First-principles data

crystal	symmetry	system	method	remark	result
Zn-doped polar orthorhombic Hf0.5Zr0.5O2 (Pca2₁) with Zn on 3.12% of cation sites and charge-compensating vacancies on 1.56% of O sites	-	(111) film under +2% biaxial strain, one quasirandom Zr16Hf15ZnO63 supercell, lowest of the unconstrained polarization-reversal paths found, 32 f.u. reversed	r²SCAN+rVV10	not checked against measurements	transition-state energy for polarization switching, relative to the initial polar state 22.4 meV per formula unit
aqueous Ti-O scission with F⁻ as the etching species (Ti(OH)3-OTi(OH)3 cluster for TiO2)	-	1 further explicit water, etchant at 1 mol/L, an alternative to the lowest path found, a path on which the metal first binds the new group	LC-ωPBE-D3(BJ)/SMD//B3LYP-D4	this method missed its lab check; the metal has fewer neighbors than in many solids, so may react far more easily than its film; the metal may hold too few waters; with so few waters the barrier may be far off; ωB97M-V's barriers on metals are below measured ones; forms with a further bridge, which can be much lower, were left out	activation free energy at 25 °C (largest rise from the reactants or any earlier minimum) 51.3 kJ/mol
amorphous In-Zn oxide (In:Zn = 5:1)	-	O atom (bonded to 4 In; 2.91 Å from the defect) at an O vacancy with one H 3.7 Å away (charge -1; as H on metal; the missing O was bonded to 3 In; the metals nearest to the vacant site are In at 1.9 Å, In at 2.0 Å, In at 2.4 Å, In at 2.7 Å and Zn at 4.0 Å)	r2SCAN	such values missed their lab check; a learned potential made the glass; the structure isn't a minimum in HSE06; it may ionize in a larger cell; metals trap two of the electrons, and in HSE06 such forms are almost never as stable as charge +1; the sign means little, as η is near 1	¹⁷O quadrupolar coupling constant C_Q 1.20 MHz; electric-field-gradient (EFG) asymmetry η 0.95
diffusion of the pair of substitutional Ge and a vacancy on Ni sites along the Σ5 (310)[001] symmetric tilt grain boundary in CsCl-type NiAl	-	-	RPBE	not checked against measurements; a lower path may exist	energy barrier to migration along [001] 1.06 eV
hydroxylated MgO(111), with 13.1 bridging OH per nm², after replacing 3.3 OH per nm² by Br	-	reaction OH(surface) + 1/2 Br2(g) → Br(surface) + 1/2 O2(g) + 1/2 H2(g), 0.92 nm² cell	HSE06//r²SCAN+rVV10	not checked against measurements	coverage-averaged reaction energy, 0 → this coverage 1.97 eV
wurtzite GaN with In on 16.7% of the cation sites	-	(0001) film at +1% biaxial strain, one quasi-random Ga40In8N48 cell, uniform polarization reversal through the layered hexagonal structure	LDA	the same calculation in r2SCAN+rVV10 missed its lab check; real films switch at far lower fields	intrinsic coercive field from the maximum slope of the switching path, forward 41.0 MV/cm; intrinsic coercive field from the maximum slope of the switching path, backward 40.9 MV/cm
monoclinic hafnium oxide	P21/c	strontium–lithium defect pair (Sr_Hf–Li_i), charge 0, spin 1/2, about C1 symmetry, nucleus: Hf with 7 O at 2.02 to 2.21 Å, 2.2 Å from the atom with the most spin	DD-PBE0 on HSE06 geometries	this charge is never the stable one	∫(ρ↑ − ρ↓) dV over the atom's Voronoi cell -0.004 electrons
[Ca(C2HO4)(H2O)6]⁺(aq)	-	dodecahedral, singlet, ligand bound by 2 carboxyl O, protonated at carboxyl O; ligand, in any protonation state: oxalate	ωB97M-V/SMD//B3LYP-D4 with no outer waters	-	net atomic charge of calcium from intrinsic atomic orbitals 1.75 e; oxalate ligand IAO charge -0.92 e; IAO charge per coordinated H2O (avg.) 0.03 e; IAO charge on the most positive H 0.435 e
zincite (zinc oxide)	-	copper–silicon defect pair (CuZn–SiZn), charge +2, C1 symmetry, local vibrational mode: the 3rd highest of 4, mainly a stretch of O-Si	r2SCAN	its lab check passed, but had no case like this	harmonic vibrational frequency shift on substituting ³⁰Si for the defect's ²⁸Si -11.9 cm⁻¹; harmonic isotopic shift on replacing ¹⁶O with ¹⁸O at a site 1.67 Å from the defect's Si -10.9 cm⁻¹
Al-substituted cubic ZnS (F-43m) ([Al] = 8.0×10²⁰ cm⁻³, 3.12% of Zn sites)	-	periodic dopants in the neutral charge state, lattice vectors of the r2SCAN-relaxed undoped host, spin-orbit effects omitted	LAK on r²SCAN geometries	the same calculation in HSE06 missed its lab check; the sampled k-points may miss some valleys	shift of the absorption edge to higher energy in the dopant-free host with the same number of extra electrons in jellium 1.039 eV; conductivity effective mass of the undoped host with an equal electron concentration in jellium 0.462 m_e; unscreened plasma energy Ep of the undoped host with an equal conduction-electron density on a uniform positive background 1.54 eV
O-covered Mo(110) (0.50 ML, threefold sites, 2×1)	-	N atom (bonded to 2 C and Ti, and to Mo of the surface; one of 2 alike) of intact adsorbed Ti(NMe2)4, 0.89 nm⁻² coverage	PBEsol ΔSCF on r²SCAN+rVV10 geometries	not checked against measurements; at best metastable, as a reacted form is lower	N 1s binding energy shift with respect to N bound to 2 C and one Ti in gas-phase TDMAT (work function of the adsorbate-free surface added) 0.17 eV
C dangling bond with three Si neighbors and an added H atom near the polar 4H-SiC/SiO2 interface in model 4	-	0.9 Å inside 4H-SiC from interface 2, SiO2/4H-SiC on the (000-1) C face	HISS	one site in one model; shallow levels aren't counted; a lower structure may be missing	stable charge state q for all Fermi levels in the 4H-SiC gap 0.00 e
α-cristobalite SiO2(101) with 4.9 F atoms per nm²	-	ligand transfer F* + Htfac → tfac* + HF (tfac = trifluoroacetylacetonate), which hands tfac to a top Si atom (originally bonded to 3 O and 1 F), surface unit cell of 1.63 nm²	transition-state theory on rev-vdW-DF2//r²SCAN+rVV10	r2SCAN+rVV10 missed its lab check on barriers; the products lie above the transition state	common logarithm of the reaction frequency per free site in s⁻¹ at 150 °C, gas supplied at 1 Torr -10.9; common logarithm of the reaction frequency per free site in s⁻¹ at 250 °C, gas supplied at 1 Torr -9.0; common logarithm of the reaction frequency per free site in s⁻¹ at 350 °C, gas supplied at 1 Torr -7.6; log10 k_ads→TS (s⁻¹) at 150 °C, adsorbed state as reactant -3.1; log10 k_ads→TS (s⁻¹) at 250 °C, adsorbed state as reactant -0.3; log10 k_ads→TS (s⁻¹) at 350 °C, adsorbed state as reactant 1.6
w-aluminum nitride	-	mercury atom occupying an aluminum lattice site (HgAl), charge 0, spin 1/2, about C3v symmetry, nucleus: Al with 4 N at 1.89 to 1.92 Å, 7.17 Å from the atom with the most spin	HSE06	-	aluminum-27 nuclear quadrupole coupling eQV_zz/h 2.62 MHz; EFG asymmetry (Vxx − Vyy)/Vzz 0.00; ∫(ρ↑ − ρ↓) dV over the atom's Voronoi cell 0.003 electrons; p contribution to the site's PAW-sphere spin magnetisation 0.002 electrons; integrated d spin density inside the atomic PAW sphere 0.001 electrons
InGaZnO4 quenched into the amorphous state at 3 K ps⁻¹	-	metal atom (of those within 4 Å) whose 1s level changes most at interstitial H (charge +1)	HSE06 on r²SCAN geometries	such values missed their lab check; a learned potential made the glass; some sites include a lasting rearrangement of the glass	average absolute value of e²qQ/h (C_Q) for ⁷¹Ga at 8 such sites occupied by gallium 18.3 MHz; smallest absolute ⁷¹Ga NQCC (C_Q) across 8 sites where that atom is Ga 3.4 MHz; upper end of the range of unsigned ⁷¹Ga quadrupole couplings C_Q at 8 such gallium sites 34.4 MHz; 1σ variability of the ⁷¹Ga QCC magnitude (C_Q) among 8 Ga sites 10.3 MHz
amorphous In-Zn-O with In:Zn = 1:1	-	O atom (bonded to 3 In; 1.61 Å from the defect) at an O vacancy (charge +2; the missing O was bonded to 4 In; nearest metals In at 2.2 Å, In at 2.3 Å, In at 2.4 Å, In at 2.8 Å and Zn at 3.2 Å)	r2SCAN	not checked against measurements; a learned potential made the glass; without the cell's charged background, about 0.2 eV higher per unit of positive charge; with the core hole its sign may differ	ΔEB(O 1s, initial state) with respect to the pristine-film O average -0.16 eV; initial-state O 1s core-level binding energy shift relative to the same atom in the defect-free structure 0.31 eV
β-gallium oxide	-	sulfur–vacancy defect pair (SO–VGa), charge -3, on the Ga site with 4 O at 1.84 to 1.87 Å, the Ga site with 4 O at 1.84 to 1.87 Å, the Ga site with 4 O at 1.84 to 1.87 Å and the O site with 3 Ga at 1.84 to 1.94 Å, atom: Ga with 5 O at 1.95 to 2.12 Å and 1 S at 2.23 Å, 2.2 Å from the defect	HSE06 ΔSCF on r²SCAN geometries	such values missed their lab check, which had only other elements	Ga 2p core-level shift relative to the same site in the perfect crystal -0.97 eV; ΔEB(Ga 2p) relative to the perfect-crystal Ga site average -1.01 eV
GaAs (space group F-43m) doped with Zr to 1.4×10²¹ cm⁻³ (6.25% substitution of Ga)	-	periodic dopants in the neutral charge state, lattice vectors of the r2SCAN-relaxed undoped host, spin-orbit effects omitted	r2SCAN	not checked against measurements; one dopant per cell can't show mixed charge states	number of free carriers each dopant contributes to the host bands 0.00
adsorbate-free cubic-phase TaN(100) with structural distortion	-	O atom (bonded to C, and to Ta of the surface; one of 4 alike) of intact adsorbed dicobalt hexacarbonyl tert-butylacetylene, 0.65 nm⁻² coverage	r²SCAN ΔSCF on r²SCAN+rVV10 geometries	not checked against measurements; the thin slab distorts; the surface is metastable, as it has a lower form; a lower magnetic state wasn't used; partly dissociated, with a bond stretched by over 18%; the slab is probably too thin, so it may be 0.4 eV off	ΔEB(O 1s) + Φ(adsorbate-free surface), relative to gaseous Co2(CO)6(HC≡CtBu), O bonded to C -4.20 eV; initial-state part of the O 1s shift (relative to O bonded to C in gaseous CCTBA, after adding the adsorbate-free surface's work function) -1.82 eV; final-state (screening) part of the O 1s shift (relative to O bonded to C in gaseous CCTBA, after adding the adsorbate-free surface's work function) -2.38 eV
bilayer of α-In2Se3-type Ga2Te3 (fourfold side down) sliding from AbBcA BaAcB to AbBcA CbBaC stacking	-	bottom-up stacking notation, uppercase anions	rev-vdW-DF2	not checked against measurements; a layer's own planes slip at some shifts, so it may keep its form only by symmetry	lattice parameter fixed to that of the isolated monolayer 4.119 Å
amorphous multicomponent oxide with In, Ga and Zn cations in a mole ratio of 2:1:3	-	O atom (bonded to 1 Ga and 2 Zn; 1.83 Å from the defect) at interstitial H (charge +1; as a hydroxyl; nearest metals Zn at 2.3 Å, Zn at 2.5 Å, Zn at 2.5 Å, Zn at 2.6 Å and Ga at 2.8 Å)	LAK on r²SCAN geometries	such values missed their lab check; a learned potential made the glass	¹⁷O quadrupolar coupling constant C_Q 4.43 MHz
scandium and vanadium co-doped ZrO2, antipolar orthorhombic phase (Pbca), at 3.12% and 3.12% of cation sites, respectively	-	cell and ions relaxed to zero stress, single Zr30ScVO64 SQS cell	LDA	not checked against measurements	theoretical energy gap (counting any defect levels) 1.81 eV
4H-SiC	P63mc	Ti on Si's site next to interstitial N, 4H polytype, charge +2, spin 1/2, on the quasi-cubic site of Si, about Cs symmetry, nucleus: Ti with 5 C at 1.96 to 2.79 Å, 1 N at 2.15 Å and 2 Si at 2.64 Å, part of the defect, 2.15 Å from the atom with the most spin	r²SCAN on HSE06 geometries	-	∫(ρ↑ − ρ↓) dV over the atom's Voronoi cell -0.003 electrons
gaseous GaMe2(GeH3)	-	name: (germyl)dimethylgallium	binary-encounter-Bethe (BEB) theory on G0W0 levels//ωB97X-D3(BJ)	not checked against measurements	⟨σ_ion v⟩ for Maxwellian electrons at kT_e = 2 eV 4.8e-16 m³/s; ⟨σ_ion v⟩ for Maxwellian electrons at kT_e = 3 eV 3.7e-15 m³/s; ⟨σ_ion v⟩ for Maxwellian electrons at kT_e = 5 eV 2.3e-14 m³/s; ⟨σ_ion v⟩ for Maxwellian electrons at kT_e = 10 eV 1.1e-13 m³/s
bare Ti(0001)	-	ordered monolayer of the carboxylic acid C5H10O2 (R-COOH → RCOO* + ½ H2, R = butyl), 3.85 molecules per nm², 2 per cell	rev-vdW-DF2	not checked against measurements; r2SCAN+rVV10's magnetism here may be an artefact; a carboxylate has bent over, and binds through its carbon too; without spin, though the layer may be magnetic	ΔE_rxn per molecule (vs uncoated surface + gas, negative if favourable) -5.19 eV; area-normalized reaction energy with respect to the uncoated substrate and the vapor (negative values favorable) -20.0 eV/nm²
gas-phase reaction Mo(MeCp)(CO)(NO) + Si(NH2)(OSiH3)3 → MoH(NHSi(OSiH3)3)(MeCp)(CO)(NO)	-	second reactant: a molecular model of an amino group on oxide; surface modeled: silicon oxynitride	ωB97X-D3(BJ)	the path may end in a higher isomer of the product	distance in the product between the formerly bonded H and N atoms 3.56 Å; product Mayer bond order for the broken hydrogen–nitrogen bond 0.00; Mo-H distance in the product (new bond) 1.69 Å; BO_Mayer(Mo–H) of the new bond in the product 0.77; Mo-N distance in the product (new bond) 2.10 Å; BO_Mayer(Mo–N) of the new bond in the product 0.78
non-crystalline In2O3	-	O atom (bonded to 3 In at 2.06 to 2.12 Å) (the higher in coupling of 2 such), undefected host, quenched structure no. 6	r²SCAN with semicore states	such values missed their lab check; a learned potential made the glass	¹⁷O quadrupolar coupling constant C_Q 5.85 MHz
interstitial O near the SiO2/Si0.5Ge0.5(001) interface, with Si0.5Ge0.5 strained to match Si	-	1.9 Å into the amorphous SiO2 from interface 1, bonded to 2 Si at charge 0	r2SCAN	one site in one model; shallow levels aren't counted	q (E_VBM ≤ EF ≤ E_CBM, Si0.5Ge0.5) 0.00 e
cleavage of the Si–Cl bond in the Si(SiH3)3–Cl cluster model of halogen-etched silicon by HF2⁻ in aqueous solution	-	explicit solvation by 2 further H2O, 1 mol dm⁻³ etchant, by an associative mechanism	PBE0-D3(BJ)/SMD//B3LYP-D4	this method missed its lab check; in ωB97M-V/SMD it lies below a neighboring minimum, so is no barrier from that side	G(TS1) − G(separated reactants) for Si–F formation at 25 °C 25.2 kJ/mol
boron nitride	F-43m	sulfur–hydrogen defect pair (S_N–H_i), charge +1, spin 1/2, about Cs symmetry, nucleus: N with 4 B at 1.53 to 1.57 Å, 3.6 Å from the atom with the most spin, mean of 2 alike	r²SCAN on HSE06 geometries	this charge is never the stable one	¹⁴N nuclear quadrupole coupling constant -0.28 MHz; ∫(ρ↑ − ρ↓) dV over the atom's Voronoi cell 0.010 electrons
reaction Al(N(CH3)2)(EtCp)* → Al(N(CH3)2)* + (EtCp)* on Al-terminated Ni2Al3(10-11)	-	-	r²SCAN+rVV10//rev-vdW-DF2	the same calculation in rev-vdW-DF2 missed its lab check	Ea from the adsorbed reactant 0.46 eV
decomposition of HCOOH* to COOH* + H* over Rh(211) in the presence of coadsorbed cyclopentadienyl (Cp) at 1.7 nm⁻²	-	1.78 nm² surface supercell	harmonic transition-state theory on rev-vdW-DF2	this method missed its lab check on clean surfaces' barriers; the barrier may be too high, as the path starts above the reactants' lowest state; the layer rearranges into a higher form than its reference, and a lower one may exist; the search may have missed a lower arrangement of the layer; any barrier to entering the layer is left out; the saddle is mainly another motion than the bond's breaking	decadic logarithm of the reactive sticking coefficient at 300 °C in the absence of blocking by the layer -0.1